Computed values

| compound | space group | case | theory | result |
|---|---|---|---|---|
| As3ClMn5O12 | #176 | - | r2SCAN+U | E_hull 3 meV/atom; ρ 4.56 g/cm³ |
| AgMoZn2 | #123 | - | DFT-r2SCAN | wavelength of the dip in reflectivity 580 nm; reflectance at the dip 54 % |
| C14H12N6O6Zn | #14 | - | r2SCAN+rVV10 | E_hull 199 meV/atom; E_coh 5.07 eV per atom; ρ 2.02 g/cm³ |
| B3IrU | #194 | - | DFT-r2SCAN | imaginary part of the interband dielectric function at 3 eV 18; imaginary part of the interband dielectric function at 5 eV 9.8 |
| AlIrNiTa | #216 | - | DFT-r2SCAN | magnetisation μ_0M 0.19 T; spin polarization at the Fermi level -35 % |
| NbRh3Zr4 | #123 | - | DFT-r2SCAN | imaginary part of the interband dielectric function at 0.5 eV 94; imaginary part of the interband dielectric function at 0.75 eV 64; imaginary part of the interband dielectric function at 1 eV 48; imaginary part of the interband dielectric function at 1.25 eV 34; imaginary part of the interband dielectric function at 1.5 eV 29; imaginary part of the interband dielectric function at 2 eV 20 |
| Sc3Hf5P8 | R-3m | - | DFT-r2SCAN | R(450 nm) 37 %; R(550 nm) 34 %; R(633 nm) 31 %; R(650 nm) 31 % |
| C15H10BrNO2 | Cc | - | r2SCAN+rVV10 | volume per atom 10.7 Å³/atom |
| Cr5O8Rb | #12 | - | r2SCAN+U | max. atomic-sphere spin moment m_s 2.43 μ_B |
| C24H16F4I2N2 | #2 | - | r2SCAN+rVV10 | K/G 2.26; longitudinal sound velocity v_L 3.53 km s⁻¹; transverse speed of sound 1.86 km s⁻¹; average sound velocity 2.08 km s⁻¹; θ_D 279 K; minimum lattice thermal conductivity κ_min 0.82 W m⁻¹ K⁻¹ |
| AsSb2Sc6Se3 | #12 | - | DFT-r2SCAN | nearest-neighbour Sc–As distance 2.68 Å; nearest-neighbour Sc–Se distance 2.71 Å; nearest-neighbour Sc–Sb distance 2.86 Å |
| Ni3O8SbZn2 | #166 | - | DFT-HSE06 | computed E_gap 0.00 eV |
| N3WY | #15 | - | r2SCAN+SOC | r2SCAN E_g w/ SOC 2.69 eV |
| Cl6OsRbTl | #5 | Os-189 Mossbauer data | r2SCAN+rVV10 | Os IS (vs. 189Ir source) 1.04 mm/s |
| Ca2SnO4 | Cmce | - | DFT-r2SCAN | average net Bader charge per Ca atom 1.59 e; average net Bader charge per Sn atom 2.55 e; average net Bader charge per O atom -1.43 e |
| AgIrO4 | #2 | - | DFT-r2SCAN | elastic constant C11 115 GPa; elastic constant C12 92.7 GPa; elastic constant C13 69.8 GPa; elastic constant C22 248 GPa; elastic constant C23 83.3 GPa; elastic constant C33 127 GPa |